Computed values

compound & space group & theory & theoretical band gap [eV] \\
\hline
InNa$_3$O$_3$ & No. 2 & DFT (r2SCAN) & 2.09 \\
CuFe2Ti3(PO4)6 & P1 & r2SCAN+U & 1.08 \\
BiTiNbO6 & P1 & hybrid DFT (HSE06) & 3.69 \\
CaO$_4$Te & No. 60 & hybrid DFT (HSE06) & 4.41 \\